Computed values

Formula, Space group, Case, Method, Result
TiSiC2, "P3m1, No. 156", +0.75% biaxial strain in the (0001) plane, r2SCAN+rVV10, "hole mass (harmonic mean over directions) 0.367 m_e; energy relative to the unstrained cell 1.216 meV/atom; mean in-plane stress, positive in tension 2.349 GPa"
ordered Si0.5Ge0.5, "P63/mmc, No. 194", -, r²SCAN, density of states within about 0.2 eV of the Fermi level 0.337 states/eV per atom; energy relative to the Imm2 structure 457.5 meV/atom